Simulation summary

Formula, Symmetry, Case, Method, Single-atom spring constant k_max along the stiffest direction with all other atoms clamped [eV/Å²], Self-force constant along the middle principal axis with the rest of the lattice frozen [eV/Å²], Smallest eigenvalue of the on-site force-constant matrix with all other atoms held fixed [eV/Å²]
ZrHfO₄, #7, "N(O)-Ti(Hf) complex, polar orthorhombic phase, Hf and Zr in alternate (001) planes, charge +3, at a 3-fold site of O, C1 symmetry, atom: the defect's N, with 2 O, 1 Ti and 1 Hf as neighbours", r2SCAN meta-GGA, 31.3, 18.1, 16.9
cubic In₂O₃, -, "Al(In)-N(O) complex, charge 0, C1 symmetry, atom: the defect's Al, with 5 O and 1 N as neighbours", r2SCAN meta-GGA, 16.4, 11.8, 9.43